According to DFT (r2SCAN), ordered Mg$_{0.5}$Cd$_{0.5}$O (R-3m) (remark: no self-trapped carrier was found) has an electron self-trapping energy of 0.00 eV.

At the DFT (r2SCAN) level, Sn$_3$Ca$_2$O$_8$ (C2/m) (remark: no self-trapped carrier was found) shows an electron self-trapping energy of 0.00 eV.

At the r2SCAN+rVV10 level, α-Cd$_3$TeO$_6$ (remark: no self-trapped carrier was found) shows an electron self-trapping energy of 0.00 eV and a small electron polaron binding energy on a metal or metalloid site of 0.00 eV.

At the DFT (r2SCAN) level, CuNaO (I4/mmm) (remark: no self-trapped carrier was found) shows an electron self-trapping energy of 0.00 eV.

At the DFT (r2SCAN) level, CuRbO (I4/mmm) (remark: no self-trapped carrier was found) shows an electron self-trapping energy of 0.00 eV.

At the DFT (r2SCAN) level, CaBi2O6 (P-31m) (remark: no self-trapped carrier was found) shows an electron self-trapping energy of 0.00 eV and a small electron polaron binding energy on a metal or metalloid site of 0.00 eV.

At the DFT (r2SCAN) level, Zr$_2$Ba$_3$S$_7$ (I4/mmm) (remark: no self-trapped carrier was found) shows an electron self-trapping energy of 0.00 eV and a small electron polaron binding energy on a metal or metalloid site of 0.00 eV.

At the DFT (r2SCAN) level, pyrochlore-type Sc$_2$Si$_2$O$_7$ shows an electron self-trapping energy of 0.60 eV and an electron polaron level below the CBM of 1.41 eV.